Formula, Symmetry, Method, Remark, Atomic volume [Å3/atom]
CrPd4, "I4/m, No. 87", PET-OMat-S (machine-learned potential), not the ground state, 15.0
Cu4Si, "I4/m, No. 87", DFT-LDA, -, 11.1
ordered NbCu2Al0.75Ga0.25, "I4/mmm, No. 139", r2SCAN meta-GGA, -, 13.8
Ta4RhSn, "I422, No. 97", DFT (PBEsol), -, 17.9
ScNb2B4, Immm, DFT (PBEsol), -, 10.5
VCr3Al5, Imm2, PET-OMat-S (machine-learned potential), -, 14.1
FrLi2P, Pmmn, r2SCAN meta-GGA, -, 25.8
Cs2AgPbBr3Cl3, "Fmm2, No. 42", DFT (PBEsol), -, 32.1